Computed values

Experiment gives Gd2O3 (C2/m) a formation enthalpy of -1819.6 kJ/mol (monoclinic, 298 K). monoclinic Gd2O3 (C2/m) was studied in r²SCAN, where its E_f equals -3.7 eV atom⁻¹.
Within r²SCAN, the strontium phosphide SrP2 (P21/c) is found to have a theoretical density of 3.38 g cm⁻³, a signed distance to the hull of all other phases (positive above) of -1 meV/atom and an atomization energy per atom of 3.81 eV atom⁻¹.
Within r2SCAN+U, Gd3CuO6 (P-1) (temperature: 300) (remark: without scattering by spins) is found to have a lattice thermal conductivity along the most conductive direction at 300 K (BTE, r2SCAN+U) of 4.18 W/m·K, an average lattice thermal conductivity of the isotopically pure crystal at 300 K (BTE, r2SCAN+U) of 3.84 W/m·K, an a-axis lattice thermal conductivity κ_lat at 300 K (r2SCAN+U, phonon BTE) of 4.13 W/m·K, a lattice thermal conductivity along the b axis at 300 K (BTE, r2SCAN+U) of 4.04 W/m·K and a c-axis lattice thermal conductivity at 300 K from the Boltzmann transport equation with r2SCAN+U of 3.36 W/m·K.
Within r²SCAN, the sodium calcium iridium oxide NaCa3IrO6 (R-3c) is found to have a mean atomic volume of 12 Å³/atom.
Within r²SCAN, L12 Ag3In is found to have a r2SCAN electron-phonon resistivity at 300 K in the lowest-resistivity direction of 5.74 micro-ohm cm.
Y2Co2Zn intermetallic (Immm) was studied in r²SCAN, where its B0 equals 86 GPa.
Within r²SCAN, the thulium tantalum carbide TmTa3C4 (Cmmm) (remark: 4f moments left out) is found to have a net spin moment of 0.0 μB/atom.
Within r2SCAN+rVV10, the (1 0 2) facet of Zr3In intermetallic (P4/mmm) is found to have a surface energy γ of 1.7 J/m2.